C14H4Se12 (P-1), on the lattice of C14H4S12 / rVV10 / theoretical minimum vertical band gap 0.609 eV
BrCN (#59), lattice parameters set to CIN values / PBEsol+D3(BJ)-ATM / theoretical minimum vertical band gap 4.964 eV